Computed values

## monoclinic ZrO2 (space group P21/c), C on O's site next to Cl on O's site, charge 0, spin 1/2, on the O site with 4 Zr at a mean 2.21 Å and the O site with 3 Zr at a mean 2.09 Å, about C1 symmetry, nucleus: O with 3 Zr at 2.04 to 2.18 Å, 4.27 Å from the atom with the most spin
HSE06 results
remark: this charge is never the stable one
¹⁷O HFC principal value Aii (lowest in magnitude): -2.27 MHz
¹⁷O principal hyperfine coupling constant (middle by magnitude): -2.33 MHz
principal component of A(¹⁷O) with the largest absolute value: -8.94 MHz
core correction A1c to the ¹⁷O Fermi-contact hyperfine coupling: 1.70 MHz

## monoclinic HfO2, (Lu_Hf + In_Hf) complex, charge -1, spin 1/2, about C1 symmetry, nucleus: O with 2 Hf at 2.01 to 2.03 Å and 1 Lu at 2.25 Å, 2.79 Å from the atom with the most spin
HSE06 results
remark: this charge is never the stable one
¹⁷O HFC principal value Aii (lowest in magnitude): 1.17 MHz
¹⁷O principal hyperfine coupling constant (middle by magnitude): 1.38 MHz
principal component of A(¹⁷O) with the largest absolute value: -11.2 MHz
core correction A1c to the ¹⁷O Fermi-contact hyperfine coupling: 3.33 MHz

## alpha-quartz SiO2 (space group P3_221), (Zr_Si + B_Si) complex, charge 0, spin 1/2, about C1 symmetry, nucleus: O with 1 B at 1.49 Å and 1 Si at 1.64 Å, 2.09 Å from the atom with the most spin
HSE06 results
¹⁷O HFC principal value Aii (lowest in magnitude): 29.8 MHz
¹⁷O principal hyperfine coupling constant (middle by magnitude): 30.2 MHz
principal component of A(¹⁷O) with the largest absolute value: -163 MHz
core correction A1c to the ¹⁷O Fermi-contact hyperfine coupling: 54.0 MHz

## HfZrO4 (space group Pc), Co_Hf defect, polar orthorhombic phase, Hf and Zr in alternate (001) planes, charge 0, spin 5/2, about C1 symmetry, nucleus: O with 1 Co at 2.00 Å, 1 Hf at 2.35 Å and 1 Zr at 2.37 Å, 2.0 Å from the atom with the most spin
HSE06 results
remark: a lower, rearranged state exists
¹⁷O HFC principal value Aii (lowest in magnitude): 0.06 MHz
¹⁷O principal hyperfine coupling constant (middle by magnitude): 6.82 MHz
principal component of A(¹⁷O) with the largest absolute value: -66.7 MHz
core correction A1c to the ¹⁷O Fermi-contact hyperfine coupling: 24.2 MHz